Simulation summary

We ran PBE+D3 on Ga3P2As in P3m1 ((0001)-plane biaxial strain: +1.6%) and found that its electron band mass is 0.19 m_0.
We ran GGA-PBE on gallium scandium oxide (GaScO3) in R3c (+1.6% uniaxial deformation along [11-20]) and found that its electron band mass is 0.47 m_0.
When Pb2BiNbO6 in Amm2 (-1% biaxial strain in the (010) plane) is calculated with mBJ, the electron band mass is 0.77 m_0.
We ran GGA-PBEsol on cubic ZrO2 in Fm-3m and found that its electron band mass is 0.76 m_0.
We ran rev-vdW-DF2 on WMo3S6Te2 in Imm2 ((010)-plane biaxial strain: -1.5%) (remark: doubtful: the gap is so narrow that the bands may be inverted) and found that its electron band mass is 0.54 m_0.
We ran GGA-PBE on barium lead hafnium oxide (Ba4PbHf5O15) in P4/mmm and found that its electron band mass is 1.05 m_0.
When ZrSi4C5 in R3m is calculated with GGA-PBE, the electron band mass is 0.33 m_0.
When cadmium zinc sulfide (CdZnS2) in Cm (+0.5% uniaxial deformation along [001]) is calculated with GGA-PBEsol, the electron band mass is 0.14 m_0.
When B2NP in R3m is calculated with GGA-PBE, the electron band mass is 0.41 m_0.
We ran WC on B4NPAs2 in P-42m (remark: doubtful: the gap is so narrow that the bands may be inverted) and found that its electron band mass is 0.34 m_0.
We ran PBE+D3(BJ) on CuP2SbSe6 in P-31c (+1.6% biaxial strain in the (11-20) plane, other dimensions held) and found that its electron band mass is 0.19 m_0.
We ran GGA-PBEsol on LuAP in R3c (under biaxial strain of +1.6% in the (0001) plane, other dimensions fixed) and found that its electron band mass is 0.37 m_0.
When MgZnHgTe3 in Imm2 (-2% biaxial strain in the (001) plane) is calculated with r2SCAN meta-GGA, the electron band mass is 0.10 m_0.
We ran BLYP on CaSrZr2O6 in P4/mmm and found that its electron band mass is 0.54 m_0.
We ran GGA-PBEsol on H2Hg2SiO5 in Imm2 and found that its electron band mass is 0.31 m_0.
We ran r²SCAN+D3(BJ)-ATM on vanadium molybdenum oxide (V2Mo2O11) in R-3m (-1.5% strain along the [0001] axis, no transverse cell relaxation) and found that its electron band mass is 0.69 m_0.